According to PBEsol, ZnSiO$_3$ (space group Cm) (ε = +2% along [001], all other strain components zero) has a nearest-neighbor distance averaged over all atoms of 1.741 Å, a shortest Si–neighbor distance in the first coordination shell of 1.613 Å and a distance from silicon to the furthest atom in its first coordination sphere of 1.872 Å. According to r2SCAN+D3(BJ), PF$_5$ (space group P6$_3$/mmc) (+6.75% [1-100]/[0001] shear strain) has a nearest-neighbor distance averaged over all atoms of 1.557 Å, a shortest P–neighbor distance in the first coordination shell of 1.537 Å and a distance from phosphorus to the furthest atom in its first coordination sphere of 1.596 Å. According to PBEsol, Co$_2$PtIrSi$_4$ (space group Pm) (keeping the Co$_2$PtNiSi$_4$ lattice) has a nearest-neighbor distance averaged over all atoms of 2.264 Å and a ⟨d⟩ from the Ir site to its 10 NNs of 2.556 Å. At the PBEsol level, Ba$_2$ZrGeO$_6$ (space group Amm2) (keeping the Pb$_2$ZrGeO$_6$ lattice) shows a nearest-neighbor distance averaged over all atoms of 2.065 Å and a ⟨d⟩ from the Ba site to its 5 NNs of 2.788 Å. At the PBE level, ordered AlSb$_{0.25}$As$_{0.75}$ (space group P-43m) (keeping the Ga$_4$SbAs$_3$ lattice) shows a nearest-neighbor distance averaged over all atoms of 2.533 Å and a ⟨d⟩ from the Al site to its 4 NNs of 2.548 Å. According to PBEsol, TiNiCo$_2$Si$_2$ (space group P2$_1$/c) (+3.6% [100]/[010] shear strain) has a nearest-neighbor distance averaged over all atoms of 2.291 Å, a shortest Ti–neighbor distance in the first coordination shell of 2.547 Å and a distance from titanium to the furthest atom in its first coordination sphere of 2.812 Å. According to PBE+D3(BJ), HfSnS$_4$ (space group P-3m1) (keeping the HfSnSe$_4$ lattice) has a nearest-neighbor distance averaged over all atoms of 2.600 Å and a ⟨d⟩ from the S site to its 3 NNs of 2.600 Å. At the PBE level, a 2D slab of ordered In$_{0.5}$Ga$_{0.5}$Te shows a nearest-neighbor distance averaged over all atoms of 2.723 Å, a thickness between the outermost atoms of 5.325 Å, a lattice parameter along the a axis of 4.252 Å and a ⟨d⟩ from the Te site to its 3 NNs of 2.798 Å.